Compound, Symmetry, Theory, Remark, Result
Ti₅FeO₁₂, F222, r²SCAN+U, -, maximum on-site magnetic moment 3.40 μ_B; Js 0.00 T; energy change from FM to the most stable non-FM ordering -2 meV per magnetic atom
Ca2LuY2Co5C5, Pmmm, r²SCAN, -, maximum on-site magnetic moment 1.62 μ_B; Js 0.00 T; absolute DOS spin polarization at EF 0.00 %; energy change from FM to the most stable non-FM ordering -68 meV per magnetic atom
Sc₃NiO₆, P1, r²SCAN+U, the magnetic order is undecided, maximum on-site magnetic moment 1.69 μ_B; Js 0.10 T; energy change from FM to the most stable non-FM ordering 0.0 meV per magnetic atom
Rh₃F₄, P-1, r²SCAN, the magnetic order is undecided, maximum on-site magnetic moment 0.33 μ_B; Js 0.03 T; absolute DOS spin polarization at EF 1 %; energy change from FM to the most stable non-FM ordering 1 meV per magnetic atom